Computed values

* PtCuAgAu (P4mm): r2SCAN gold electric field gradient (Vzz) 6.81 ×10²¹ V/m², quadrupole asymmetry parameter for gold 0.00, modulus of the gold nuclear quadrupole coupling e²Qq/h 90.1 MHz, max. NQR freq. (Au) 45.1 MHz
* Sr2PtAu3 (Pmm2): r2SCAN platinum electric field gradient (Vzz) 15.5 ×10²¹ V/m², quadrupole asymmetry parameter for platinum 0.09
* HgCd2O2Cl2 (C2/m): r2SCAN mercury electric field gradient (Vzz) -67.7 ×10²¹ V/m², quadrupole asymmetry parameter for mercury 0.15, modulus of the mercury nuclear quadrupole coupling e²Qq/h 634 MHz, max. NQR freq. (Hg) 318 MHz
* CaAg2Au2 (I4/mmm): r2SCAN gold electric field gradient (Vzz) -31.8 ×10²¹ V/m², quadrupole asymmetry parameter for gold 0.00, modulus of the gold nuclear quadrupole coupling e²Qq/h 421 MHz, max. NQR freq. (Au) 211 MHz
* Sr2Au6Al (Fm-3m): r2SCAN gold electric field gradient (Vzz) -14.2 ×10²¹ V/m², quadrupole asymmetry parameter for gold 0.00, modulus of the gold nuclear quadrupole coupling e²Qq/h 188 MHz, max. NQR freq. (Au) 94.0 MHz
* ordered Mg0.5Hg0.5Se (P3m1): r²SCAN+rVV10 mercury electric field gradient (Vzz) -24.1 ×10²¹ V/m², quadrupole asymmetry parameter for mercury 0.00
* Ag4Au4Sb (I4/mmm): r2SCAN gold electric field gradient (Vzz) -2.70 ×10²¹ V/m², quadrupole asymmetry parameter for gold 0.37, modulus of the gold nuclear quadrupole coupling e²Qq/h 35.8 MHz, max. NQR freq. (Au) 18.3 MHz
* ScNiIrGa (I-4m2): r2SCAN iridium electric field gradient (Vzz) 6.02 ×10²¹ V/m², quadrupole asymmetry parameter for iridium 0.00, modulus of the iridium nuclear quadrupole coupling e²Qq/h 119 MHz, max. NQR freq. (Ir) 59.4 MHz